Calculated properties

compound & symmetry & case & functional & remark & net moment [μB/atom] \\
\hline
Ti5V3O16 & P1 & - & WC & - & 0.12 \\
Ru$_2$MnTa$_3$ & - & thin (110)-oriented layer, thickness ~9 Å, V replacing the outermost Mn atoms & PBEsol & - & 0.06 \\
GaPt$_3$Fe(100) surface & C2/c, no. 15 & d$_{slab}$ = 4.4 Å & r2SCAN+rVV10 & - & 0.82 \\
AgAu$_2$Mn(100) surface & I$\bar{4}$m2, no. 119 & d$_{slab}$ = 6.0 Å & LDA & - & 1.06 \\
Pt$_3$Mn(0001) surface & P6$_3$/mmc, no. 194 & d$_{slab}$ = 6.7 Å & r2SCAN & - & 1.23 \\
Ni$_5$Fe$_4$ & - & thin (100)-oriented layer, approx. thickness: 11 Å, orientation: {110} (parent cubic basis), substitution: Co for outermost Fe & HISS & - & 1.69 \\
MnSi$_2$ & I4/mmm, no. 139 & - & HSE12s & - & 0.62 \\
Ru3CoAl4 & - & (100) film, about 8 Å thick ({110} on the underlying cubic axes), with Cu for the outermost Al & PBEsol & doubtful & 0.16 \\
Ni$_2$Fe(001) surface & Cmcm, no. 63 & d$_{slab}$ = 5.2 Å & r2SCAN & - & 1.51 \\
Co$_4$Fe & - & thin (0001)-oriented layer, t$_{film}$ ≈ 8 Å, surface ∥ parent {111}_cubic & PBEsol & - & 1.94 \\
Mn4Fe2PtNi3 & P4mm & (110) surface, 6.0 Å film & HSE06 & - & 2.40 \\
Hf2CrN3 & Immm & (001) surface, 9.2 Å film & PBEsol+SOC & - & 0.50 \\
Al$_2$CuCo$_3$(110) surface & P4mm, no. 99 & d$_{slab}$ = 7.9 Å & HISS & - & 0.86 \\
RhIr$_2$ & - & thin (001)-oriented layer, thickness ~11 Å, Co replacing the outermost Rh atoms & HSE06 & - & 0.43 \\
Co2RuNiCu3 & Fmm2 & - & r2SCAN+rVV10 & - & 0.64 \\
Al$_3$Fe$_4$ & - & thin (001)-oriented layer, approx. thickness: 10 Å, orientation: {100} (parent cubic basis), substitution: In for outermost Al & r2SCAN & - & 1.40 \\
MnBa$_2$B$_2$O$_6$ & C2/m, no. 12 & - & r2SCAN & not the ground state & 0.45 \\
Co$_2$Si(110) surface & Pnma, no. 62 & d$_{slab}$ = 7.3 Å & r2SCAN & - & 0.84 \\
scheelite-type UGeO$_4$(001) surface & - & d$_{slab}$ = 11.0 Å & r2SCAN & - & 0.33 \\
Mn2Fe3Co6Ge & Immm & - & PBEsol & - & 1.94 \\
Ni$_2$CoFe & P$\bar{3}$m1, no. 164 & - & r2SCAN & - & 1.50 \\
VHfO$_4$(100) surface & C2/m, no. 12 & d$_{slab}$ = 18.1 Å & TASK & - & 0.17 \\
Al$_2$EuGe$_2$(11$\bar{2}$0) surface & P$\bar{3}$m1, no. 164 & d$_{slab}$ = 4.2 Å & r2SCAN & - & 1.40 \\
Ni$_3$TlO$_6$(010) surface & C2/m, no. 12 & d$_{slab}$ = 8.4 Å & r2SCAN & - & 0.10 \\